DFT-r2SCAN predicts that Li3FeMoO5 in #1 has a formation energy from the elements of -2.1 eV/atom. As measured, Zn2SiO4 (R-3) has a formation enthalpy of -1636.7 kJ/mol (298 K). r²SCAN+rVV10 gives Zn2SiO4 in R-3 a formation energy from the elements of -2.3 eV/atom. DFT-r2SCAN predicts that LiCaIrH<sub>6</sub> in P3m1, trigonal has a formation energy from the elements of -0.5 eV/atom. DFT-r2SCAN predicts that Cu<sub>2</sub>OF<sub>2</sub> in C2/c, monoclinic has a formation energy from the elements of -1.4 eV/atom. DFT-r2SCAN gives NaBiTi2O6 in Amm2 a formation energy from the elements of -2.7 eV/atom. DFT-r2SCAN gives LaAgSi2 in Cmcm a formation energy from the elements of -0.6 eV/atom. r²SCAN+D4 gives CuNbCl6 in Cm a formation energy from the elements of -1.3 eV/atom. r²SCAN+rVV10 predicts that potassium tetraselenotungstate in Pnma, orthorhombic has a formation energy from the elements of -0.9 eV/atom.